CCHCH(C)O adsorbed on Ir(111); rev-vdW-DF2 (remark: this method missed its lab check); reaction energy to form it from the gases CH$_4$, H$_2$O and H$_2$ 5.27 eV
Ni(tmeda) adsorbed on Ni-terminated δ-Ni2Si(100) (axes b < a < c), tmeda: tetramethylethylenediamine; rev-vdW-DF2 (remark: this method missed its lab check); formation energy referenced to solid Ni and gas-phase CH$_4$, NH$_3$ and H$_2$ 3.28 eV
HCOO on Ru(0001) with 9.8 preadsorbed CO per nm², cell cross-section 1.02 nm^2; RPBE//rev-vdW-DF2 (remark: the same calculation in rev-vdW-DF2 missed its lab check on clean surfaces); reaction energy to form it from the gases H$_2$O, CH$_4$ and H$_2$ 2.34 eV; change in adsorption energy relative to the clean surface (positive = weaker binding) 0.78 eV
interstitial O in amorphous InGaZnO4 (cooled at 270 K/ps), at a site where it rests at charge 0 as a peroxide ion, with O bonded to Ga at 1.95 Å, Zn at 2.02 Å, and O bonded to Zn at 1.95 Å, In at 2.15 Å, Fermi level at the conduction band minimum, against ½O2; HISS (remark: a learned potential made the glass; not checked against measurements, and a related check on crystals missed; one site in one model); formation energy in charge state 0 0.51 eV; formation energy in charge state -2 -2.26 eV